{"compound": "α-cristobalite SiO2 (101) with silanol number αOH = 4.9 nm⁻² (single silanols)", "system": "Hf atom (in Cl3HfMgO; bonded to O and 3 Cl) of the adsorbed product of the step Mg-O-H* + HfCl4 → Mg-O-HfCl3* + HCl (earlier: MgCp2 binds at O-H and loses Cp as CpH, then H2O replaces the grafted group's Cp with OH, releasing CpH), at a coverage of 0.61/nm²", "method": "r2SCAN ΔSCF on r2SCAN+rVV10 geometries", "remark": "not checked against measurements; the product may have lower forms; less sure for a transition metal in a compound", "Hf 4f7/2 core-level shift with respect to Hf bound to 4 Cl atoms in gaseous HfCl4 [eV]": -1.68, "Hf 4f7/2 initial-state shift vs. Hf bound to 4 Cl in HfCl4(g) [eV]": -1.28, "Hf 4f7/2 final-state shift (screening part only) vs. Hf bonded to 4 Cl in HfCl4(g) [eV]": -0.40}
{"compound": "bare Ru(0001) surface", "system": "ordered monolayer of the thiol C4H10S (R-SH → RS* + ½ H2, R = butyl)", "method": "r2SCAN+rVV10 on rev-vdW-DF2 geometries", "remark": "not checked against measurements; a small difference, which magnifies errors", "differential reaction energy per molecule from 3.97 to 4.54 molecules/nm² (negative = favorable) [eV]": -2.7, "differential reaction energy per molecule from 4.54 to 5.29 molecules/nm² (negative = favorable) [eV]": -2.4}
{"compound": "bare monoclinic ZrO2(-111)", "system": "reaction Zr* + 2 BBr3(g) → [2 B in Zr's place, with 2 Br adsorbed]* + ZrBr4(g) at a top Zr atom (originally bonded to 6 O), 1.33 nm² cell", "method": "HSE06-D3(BJ)//r2SCAN+rVV10", "remark": "not checked against measurements", "ΔE_conv [eV]": -5.85}
{"compound": "isolated system of one neutral helium atom and one neutral krypton atom", "system": "lowest electronic state identified", "method": "scalar-relativistic r2SCAN", "highest occupied molecular orbital (HOMO) energy at r = 1.3 Å [eV]": -4.74, "highest occupied molecular orbital (HOMO) energy at r = 1.4 Å [eV]": -5.64, "highest occupied molecular orbital (HOMO) energy at r = 1.5 Å [eV]": -6.45, "highest occupied molecular orbital (HOMO) energy at r = 1.6 Å [eV]": -7.15, "highest occupied molecular orbital (HOMO) energy at r = 1.8 Å [eV]": -8.19, "highest occupied molecular orbital (HOMO) energy at r = 2 Å [eV]": -8.82}
{"compound": "the reaction Al(CH3)F* → Al(CH3)* + F* on Al/Co-terminated CoAl(110)", "method": "RPBE//rev-vdW-DF2", "remark": "this method puts whole depositions too far uphill", "ΔE_rxn (species adsorbed separately) [eV]": 0.57}
{"compound": "interstitial Mo in H-free amorphous SiOC at 9% C", "system": "ensemble mean over amorphous models, lowest-energy site in each", "method": "PBEsol on r2SCAN geometries", "remark": "not checked against measurements; the glass is a bond-switching model", "(+3/+2) defect level above the top of the valence band [eV]": 0.17, "(+2/+1) defect level above the top of the valence band [eV]": 1.08, "(+1/0) defect level above the top of the valence band [eV]": 2.21}
{"compound": "β-Si3N4", "space_group": "P63/m", "system": "Mg on Si's site next to a vacancy of N, on the N site with 3 Si neighbours at a mean 1.74 Å, net spin 1 μB at charge -2 and 0 μB at charge -3", "method": "r²SCAN", "remark": "the pair isn't bound at some charges; such values missed their lab check", "ΔE_rel at q = -2, initial geometry q = -3 [eV]": 0.78, "Huang–Rhys factor S for relaxation in charge state -2 from the geometry of charge state -3": 13, "ħΩ (charge -2, -2/-3 configuration coordinate) [meV]": 50, "ΔE_rel at q = -3, initial geometry q = -2 [eV]": 0.77, "Huang–Rhys factor S for relaxation in charge state -3 from the geometry of charge state -2": 12, "ħΩ (charge -3, -2/-3 configuration coordinate) [meV]": 52}
{"compound": "Ti(C5Me5)(OMe)3 adsorbed on hydroxylated α-Al2O3(0001), with 15.3 bridging OH per nm²", "system": "coverage 0.73 per nm², intact", "method": "r2SCAN+rVV10", "length of the shortest O-H···O H-bond, measured from the surface H atom to the acceptor [angstrom]": 2.00, "largest Ti-O bond length change, adsorbed minus free molecule [angstrom]": 0.027, "largest Ti-C bond length change, adsorbed minus free molecule [angstrom]": -0.020, "largest C-O bond length change, adsorbed minus free molecule [angstrom]": 0.016}
{"compound": "lone platinum atom on a free-standing one-layer GaS membrane with one missing S atom in the top face", "system": "activated state for permeation through the membrane", "method": "r2SCAN+rVV10", "remark": "the path crosses beside the opening", "vertical displacement from the sheet midplane, upward positive [angstrom]": -1.38, "net atomic charge of Pt from Bader analysis [e]": -0.38, "Hirshfeld magnetic moment of Pt [μB]": 0.00, "total magnetic moment [μB]": 0, "shortest Pt-Ga distance [angstrom]": 2.38, "shortest Pt-S distance [angstrom]": 2.38}
{"compound": "gas-phase ion-pair formation e⁻ + Ir(acac)2 → Ir(acac)⁺ + acac⁻ + e⁻", "system": "acac: acetylacetonato", "method": "r2SCAN-D4//ωB97X-D3(BJ)", "remark": "not checked against measurements", "thermochemical onset at 0 K [eV]": 9.29}
{"compound": "Ge(100)-p(2×2) (clean, buckled dimers)", "system": "surface Ge atom (bonded to 3 Ge, and to O of the adsorbate; 0.5 Å below the adsorbate-free surface's top heavy atom) beside the adsorbed product of the step MoO2Cl2 → MoO2Cl* + Cl*, at a coverage of 0.78/nm²", "method": "r2SCAN ΔSCF on r2SCAN+rVV10 geometries", "remark": "its lab check passed, but had no case like this; a 3p hole stands in for the 3d one; the product may have lower forms", "Ge 3d5/2 core-level binding energy (CLBE, from the surface's pre-adsorption vacuum level, aligned to one measured peak) [eV]": 34.19, "Ge 3d5/2 relative binding energy (substrate line set to zero) [eV]": 0.39, "initial-state Ge 3d5/2 chemical shift referenced to the substrate signal [eV]": 0.26, "Ge 3d5/2 final-state shift vs. the substrate line [eV]": 0.13}
{"compound": "YAG (Y3Al5O12)", "space_group": "Ia-3d", "system": "Sn on Al's site, on the 16a site with 6 O neighbours at a mean 1.92 Å, with the pure elements as reservoirs", "method": "rev-vdW-DF2 with HSE06 band edges", "remark": "not checked against measurements", "defect formation enthalpy with the Fermi energy at midgap [eV]": 4.21, "favored charge state for the Fermi level at the gap center [e]": 1}